Calculated properties

orthorhombic MgRh₂O₄ (space group Pnma, no. 62) | HSE | calculated smallest direct band-gap energy E_g,dir: 3.14 eV | bandgap calculated with spin–orbit coupling (SOC): 3.00 eV
HfZr2Al4C6 (space group R-3m) | r²SCAN | K_0: 201 GPa
tetragonal ScAgAu (space group I4mm, no. 107) | r²SCAN | K_0: 115 GPa
triclinic Ta₂OTe₄Br₁₀ (space group P1̄, no. 2) | r2SCAN+rVV10 | ⟨V_Bader⟩(Ta): 11.6 Å³ | ⟨V_Bader⟩(O): 13.8 Å³ | ⟨V_Bader⟩(Te): 35.7 Å³ | ⟨V_Bader⟩(Br): 34.8 Å³
orthorhombic Ca₂PtGeSi₂ (space group Fmmm, no. 69) | r²SCAN | density of electronic states at ε_F: 0.32 per eV per atom
Tl3TeF (space group Pm-3m) | r2SCAN+rVV10 | n-type DOS effective mass: 0.28 m₀ | 300 K effective density of conduction-band states N_C: 3.7e+18 cm⁻³ | energy difference between the first and second conduction bands: 1.92 eV | hole effective mass m_p*: 0.30 m₀ | valence-band density-of-states effective mass: 0.62 m₀ | effective density of states for holes at T = 300 K: 1.2e+19 cm⁻³
tetragonal Ni₅CuAl₄ (space group P4/mmm, no. 123) | r²SCAN | number of 3d electrons per nickel atom in filled states: 9.0 | nickel 3d band centre (filled states only, Fermi level at zero): -2.25 eV | number of 3d electrons per copper atom in filled states: 9.7 | copper 3d band centre (filled states only, Fermi level at zero): -2.96 eV | number of 3p electrons per aluminum atom in filled states: 2.4 | aluminum 3p band centre (filled states only, Fermi level at zero): -4.55 eV
monoclinic Cs₂GeSe₃ (space group C2/m, no. 12) | r2SCAN+rVV10 | n-type DOS effective mass: 1.8 m₀ | 300 K effective density of conduction-band states N_C: 6.2e+19 cm⁻³ | energy difference between the first and second conduction bands: 0.38 eV | hole effective mass m_p*: 2.1 m₀ | valence-band density-of-states effective mass: 2.2 m₀ | effective density of states for holes at T = 300 K: 8e+19 cm⁻³